Si-site Pb in sinoite (Si2ON2) was studied in G₀W₀@r2SCAN + r2SCAN relaxation energies (remark: spin-orbit coupling matters here, and is left out; the host's gap may be too narrow; a doubtful quasiparticle; not converged with the cell's size; not checked against measurements), where its transition level above valence band (0/-2) equals 4.12 eV.
Within r2SCAN+rVV10, the band of the antisymmetric C-H stretch of CH3 bonded to Si (4 modes per cell) at the reacting site after the step O-H* + SiMe3Cl → O-SiMe2Cl* + CH4 on amorphous SiO2 slab bearing 4.1 OH per square nanometer of surface (computational cell 1.5 nm² in area) (remark: one small patch, and a learned potential made the glass; the product may have lower forms) is found to have a mean length of the stretching bonds of 1.093 Å and a Cartesian force constant between the bond's two atoms (along the bond) of 30.4 eV/Å².
CH3 adsorbed on N/Ti-terminated TiN(100) was studied in rev-vdW-DF2 (remark: this method missed its lab check), where its adsorption energy (negative if bound) equals -1.82 eV and its formation energy (against CH4(g) and H2(g)) equals 0.64 eV.
Within HSE06 ΔSCF on r2SCAN+rVV10 geometries, a C atom (in C2H7N, which has no bond to the surface; bonded to 3 H and N; one of 2 alike) of reacted Hf(NMe2)4 (split into C6H18HfN3 (on Hf and O) and C2H7N (with H from the slab, with no bond to the surface)) on monoclinic HfO2(-111) hydroxylated to 2.3 bridged and 2.3 terminal OH groups/nm² (adsorbed at an areal density of 0.76/nm²) (remark: its lab check passed, but had no case like this; other products may be lower) is found to have a core-level C 1s binding energy (from the vacuum level of the adsorbate-free surface, calibrated to one measured line) of 290.80 eV.
Within ωB97M-V/C-PCM//B3LYP-D4, the aqueous cleavage of the Si-O bond of Si(OSi(OH)3)F2-OSi(OH)3 (a cluster model of SiO2) by HF (associative pathway, 3 additional explicit waters, etchant concentration 1 mol/L) (remark: this method missed its lab check; in ωB97M-V/SMD it lies below a neighboring minimum, so is no barrier from that side) is found to have a Gibbs energy of the second transition state relative to the separated reactants (H transfer, 25 °C) of 29.4 kJ/mol.
HfCl4 adsorbed on a full inhibitor layer of acetylacetone (enol) (bound by Hacac + OH* → C5H7O2* + H2O; 3.0 per nm²), less one molecule per cell, on hydroxylated m-ZrO2(-111), bridging OH coverage 4.5 nm⁻² (1.33 nm² of surface per supercell) was studied in ωB97M-V//r2SCAN+rVV10 (remark: not checked against measurements; the reference layer relaxed to a lower form), where its molecular adsorption energy (negative if bound) equals -2.29 eV.
An O atom (neighbours Zn at 2.00 Å (which has 5 O), In at 2.11 Å (5 O), In at 2.12 Å (5 O), Ga at 2.15 Å (4 O); 2.66 Å from the defect) at an O vacancy holding one H (charge +1; as H on metal; the missing O was bonded to 2 In and 1 Ga; nearest metals Ga at 1.7 Å, In at 2.2 Å, In at 2.3 Å, Zn at 2.7 Å and Zn at 3.5 Å) in amorphous indium gallium zinc oxide with an atomic ratio of In:Ga:Zn = 4:2:3 was studied in LAK on r2SCAN geometries (remark: such values missed their lab check; a learned potential made the glass), where its quadrupole coupling C_Q of ¹⁷O equals -2.68 MHz and its field-gradient asymmetry η equals 0.74.
Within HSE06, an O vacancy near an interface of the Hf0.5Zr0.5O2/SiO2/Si(001) stack (2.3 Å into the amorphous SiO2 from interface 3, the second interface of SiO2 with Hf0.5Zr0.5O2, at a site bonded to 2 Si) (remark: one site in one model; one charge is only metastable; not converged with the cell's size; this method missed its lab check; includes rebonding) is found to have a mass-weighted displacement ΔQ between the charge states (+1/0) of 23.7 amu^½ Å.
A Ga atom (with a share of the trapped electrons; neighbours O at 1.86, 1.88 and 1.89 Å; nearest metal Ga at 2.45 Å; 1.58 Å from the defect) at an O vacancy (charge 0; the missing O was bonded to 1 In and 2 Ga; nearest metals Ga at 1.4 Å, Ga at 1.6 Å, In at 2.6 Å, In at 3.8 Å and In at 3.9 Å) in amorphous In-Ga oxide (In:Ga = 1:1) was studied in LAK ΔSCF on r2SCAN geometries (remark: not checked against measurements; a learned potential made the glass), where its core-level Ga 2p binding-energy shift (relative to its element's mean in the defect-free film) equals -0.51 eV.
Within r2SCAN+rVV10, trimethylaluminium adsorbed on the Ge(111) surface with each topmost Ge bonded to a single Cl (non-dissociative adsorption, θ = 0.80 nm⁻²) (remark: not checked against measurements; counts from the monomer, though the vapour can be largely dimers) is found to have an adsorption energy (negative if bound) of -0.37 eV.
Ni(iPr-amd)2 adsorbed on Al/Ni-terminated NiAl(110) precovered with 2.4 CH3 per nm² (1.64 nm² cell, iPr-amd: N,N'-diisopropylacetamidinate) was studied in rev-vdW-DF2, where its net Bader charge on the adsorbate equals -0.38 e, its work function change on adsorption equals -1.47 eV and its highest harmonic wavenumber of the adsorbate equals 3075 cm-1.
the formation of TiF3* and CH3C(CH2)CH3* from Ti(CH3C(CH2)CH3)F3* on the Al-terminated (110) facet of γ-phase TiAl was studied in harmonic transition-state theory on RPBE//rev-vdW-DF2, where its log10 of the forward rate constant in s⁻¹ (200 °C) equals 1.9, its log10 of the forward rate constant in s⁻¹ (300 °C) equals 3.7 and its log10 of the forward rate constant in s⁻¹ (400 °C) equals 5.0.
an isolated pair of neutral P and Sc atoms (lowest electronic state found, spin-unrestricted) was studied in scalar-relativistic ωB97M-V (remark: unlike r2SCAN's), where its net number of unpaired spins (1.1 Å apart) equals 0.00, its net number of unpaired spins (1.2 Å apart) equals 0.00 and its net number of unpaired spins (1.3 Å apart) equals 0.00.
Within scalar-relativistic CCSD(T), an isolated pair of neutral Os and Bi atoms (lowest electronic state found, relative to the separate atoms) (remark: not checked against measurements; lacks spin-orbit coupling, which matters here) is found to have an interaction energy (2.2 Å apart) of -1.209 eV and an interaction energy (2.4 Å apart) of -1.931 eV.
Within r2SCAN, ZrSn2 (Fddd) (r2SCAN-optimized geometry with lattice parameters a < b < c) is found to have a ballistic conductance per area (across the (001) plane) of 0.373 ×10¹⁵ S/m², a ballistic conductance per area (across the (100) plane) of 0.455 ×10¹⁵ S/m², a ballistic conductance per area (across the (010) plane) of 0.395 ×10¹⁵ S/m², a ballistic conductance per area (across the (110) plane) of 0.438 ×10¹⁵ S/m², a ballistic conductance per area (across the (101) plane) of 0.430 ×10¹⁵ S/m² and a ballistic conductance per area (across the (011) plane) of 0.416 ×10¹⁵ S/m².
An In atom (bonded to 6 O at 2.06 to 2.56 Å) in a-InGaZnO4 model prepared by cooling at 270 K/ps (non-defective cell, melt-quench realization 3) was studied in LAK on r2SCAN geometries (remark: such values missed their lab check, which had only other elements; a learned potential made the glass), where its quadrupole coupling C_Q of ¹¹⁵In equals 38 MHz.
Decohesion between adjacent (100) planes in In (I4/mmm) (body-centred tetragonal structure, cut between atomic planes 1.61 Å apart) was studied in r2SCAN (remark: in r2SCAN the structure is unstable, or nearly so, even before it's strained), where its density of broken bonds equals 36.9 per nm² and its longitudinal elastic stiffness along the plane's normal equals 59 GPa.
Within PBEsol on rescaled r2SCAN geometries, the Br interstitial in Ru (P6_3/mmc) (at 1 bar Br2, assuming no compound formation) (remark: not checked against measurements; the small cell strains the interstitial, raising its energy) is found to have a log10 of the solubility in Br atoms per host atom (100 °C) of -132.3, a log10 of the solubility in Br atoms per host atom (400 °C) of -75.7 and a log10 of the solubility in Br atoms per host atom (800 °C) of -49.4.
a pair of neutral Ca and Cu atoms in vacuum (energy: CM frame, scattering: classical, potential: repulsive part, state: lowest found) was studied in scalar-relativistic ωB97M-V (remark: not checked against measurements), where its momentum-transfer cross section (at 100 eV) equals 3.21 Å², its momentum-transfer cross section (at 300 eV) equals 1.90 Å², its momentum-transfer cross section (at 1000 eV) equals 1.01 Å² and its momentum-transfer cross section (at 3000 eV) equals 0.506 Å².
Within r2SCAN, chlorine substituting for oxygen in amorphous indium gallium zinc oxide (In:Ga:Zn = 10:1:1) (O site with O–In bonds of 2.01, 2.12 and 2.14 Å before defect formation, εF at the CBM, μ = ½E(Cl2) and ½E(O2)) (remark: a learned potential made the glass; not checked against measurements; one site in one model; in a larger cell the conduction band may take its electrons) is found to have a formation energy (charge -1) of 2.79 eV.
Within PBE0-D3(BJ), gaseous SeCl2 is found to have a Se-Cl distance (centre to ligand) of 2.145 Å, an intrinsic atomic orbital charge on the central Se of 0.38 e and a Bader charge on the central Se of 0.64 e.
CaRu2Ge2 (I4/mmm) (r2SCAN structure) was studied in HSE06 + Boltzmann transport with a constant relaxation time (remark: the same calculation in r2SCAN missed its lab check on Hall coefficients for a constant mean free path; so anisotropic that a polycrystal's value can lie far from the mean), where its ordinary weak-field Hall coefficient at 295 K (negative if electron-like) (field along a) equals -14.0 ×10⁻¹⁰ m³/C, its ordinary weak-field Hall coefficient at 295 K (negative if electron-like) (field along c) equals 3.05 ×10⁻¹⁰ m³/C and its ordinary weak-field Hall coefficient at 295 K (negative if electron-like) (averaged over directions) equals -8.30 ×10⁻¹⁰ m³/C.
Within RPBE, an ordered alloy with Zn on 1 of 8 Ga sites in GaAs (F-43m) (neutral Ga7ZnAs8 cell of symmetry F-43m, in shear on (111) along [11-2], other stresses relaxed) (remark: not checked against measurements; earlier instabilities weren't tested) is found to have an ideal shear strength (first peak of the true stress) of 5.05 GPa, an engineering shear strain at the peak stress of 35 % and a change in the ideal shear strength from the pure host's of -4.7 %.
Within HSE06 ΔSCF, an O atom (bonded to 1 Si at 1.69 Å, 1 Zr at 2.20 Å and 1 Hf at 2.48 Å; 2.0 Å from the defect's centre; 0.1 Å into the amorphous SiO2 from the interface) at an O vacancy (charge +2; 1.8 Å into the orthorhombic Hf0.5Zr0.5O2 from the interface) in a stack of amorphous SiO2 with an orthorhombic Hf0.5Zr0.5O2(100) overlayer (remark: atoms' shifts narrowly missed their lab check; one small model of the interface; the alloy is an ordered stand-in; includes this model's interface dipole) is found to have a core-level O 1s binding-energy shift (relative to the mean line inside the orthorhombic Hf0.5Zr0.5O2 without the defect) of 0.99 eV.
The reaction OH(surface) + HF(g) → F(surface) + H2O(g) on AlN(10-10), with one OH on each top Al and one H on each top N, after replacing 2.2 OH per nm² by F (0.93 nm² cell) was studied in rev-vdW-DF2//r2SCAN+rVV10 (remark: not checked against measurements; the starting surface has a lower form), where its mean reaction energy (from zero up to this coverage) equals -0.42 eV and its mean reaction energy (from 1.1 per nm² up to this coverage) equals -0.44 eV.
Within transition-state theory on r2SCAN+rVV10, (benzene)(1,3-cyclohexadiene)ruthenium adsorbed on clean W(110) surface (1.13 nm² of surface per supercell) (remark: crowded by its periodic images; the adsorbed molecule has a nearly broken bond) is found to have a Arrhenius activation energy of molecular desorption (250 °C) of 5.53 eV, a log10 of the prefactor of molecular desorption in s⁻¹ (250 °C) of 20.0, a log10 of the rate constant of molecular desorption in s⁻¹ (150 °C) of -45.9, a log10 of the rate constant of molecular desorption in s⁻¹ (250 °C) of -33.3, a log10 of the rate constant of molecular desorption in s⁻¹ (350 °C) of -24.8 and a log10 of the rate constant of molecular desorption in s⁻¹ (450 °C) of -18.7.
Within DD-PBE0, self-trapped holes (a peroxide at charge +2) in amorphous In-Ga-Zn oxide (In:Ga:Zn = 1:1:2) (on atoms within a few Å of an O site at the top of the valence band, originally bonded to Zn at 1.88 Å, Zn at 1.90 Å, Zn at 1.91 Å, Fermi level at the conduction band minimum, against the perfect film) (remark: a learned potential made the glass; not checked against measurements, and a related check on crystals missed; one site in one model; includes a lasting rearrangement of the glass) is found to have a formation energy (charge +2) of 4.53 eV.
Within rev-vdW-DF2, the band of the antisymmetric deformation of SiH3 bonded to Si (4 modes per cell) at the reacting site after the step Si2H6(g) → SiH3* + SiH3* (at an adatom and the nearest rest atom (bare Si and bare Si)) on clean Si(111)-2×2 with adatoms (computational cell 1.5 nm² in area) (remark: the product may have lower forms) is found to have a harmonic wavenumber (intensity-weighted mean) of 901 cm-1.
An O atom (bonded to 2 In, 1 Ga and 1 Zn; 3.47 Å from the defect) at an O vacancy holding one H (charge -1; as H on metal; the missing O was bonded to 2 In and 2 Zn; nearest metals In at 2.2 Å, In at 2.2 Å, Zn at 2.5 Å, Zn at 2.9 Å and Zn at 3.0 Å) in amorphous indium gallium zinc oxide with an atomic ratio of In:Ga:Zn = 2:1:2 was studied in LAK on r2SCAN geometries (remark: such values missed their lab check; a learned potential made the glass; it may ionize in a larger cell; metals trap two of the electrons, and in HSE06 such forms are almost never as stable as charge +1; includes a lasting rearrangement of the glass), where its quadrupole coupling C_Q of ¹⁷O equals -1.09 MHz.
Ni(PF3)4 on Ni-terminated δ-Ni2Si(100), indexed with b < a < c was studied in rev-vdW-DF2 (remark: this method missed its lab check; some starts fell apart, so it may be short-lived), where its adsorption energy (negative if bound) equals -0.58 eV and its formation energy (against Ni(s), HF(g), PH3(g) and H2(g)) equals -8.09 eV.
Within RPBE//rev-vdW-DF2, the surface reaction CCHCHCHC(C)O_ads → CCHCHCC(C)O_ads + H_ads on single-crystal Ir(211) is found to have an activation barrier from the adsorbed reactant of 0.69 eV.
N-site O in beta-Si3N4 (P6_3/m) (N site surrounded by 3 Si atoms averaging 1.74 Å away, m_tot(q = -2) = 1 μB, m_tot(q = -3) = 0 μB, q = -3 not in its ground-state configuration) was studied in HSE06 (remark: it has rearranged away from the named sites; one charge is never the lowest (negative U); such values missed their lab check), where its relaxation energy (charge -2, from the geometry of charge -3) equals 1.11 eV, its Huang Rhys factor (charge -2, from the geometry of charge -3) equals 21, its effective phonon energy (charge -2, along the -2/-3 configuration coordinate) equals 48 meV, its relaxation energy (charge -3, from the geometry of charge -2) equals 1.13 eV, its Huang Rhys factor (charge -3, from the geometry of charge -2) equals 18 and its effective phonon energy (charge -3, along the -2/-3 configuration coordinate) equals 55 meV.